Simulation summary

tetragonal Ca₂IrH₅ (space group No. 129) / DFT-r2SCAN / density 4.90 g/cm³ / energy above competing phases -58 meV/atom / cohesive energy 3.59 eV/atom [experiment: Ca2IrH5 (fluorite-type metal lattice, Fm-3m): density = 4.8 g/cm³]
Na2LiScBi2 (space group P-4m2) / r2SCAN+rVV10 / density 4.89 g/cm³ / energy above competing phases 41 meV/atom / cohesive energy 2.81 eV/atom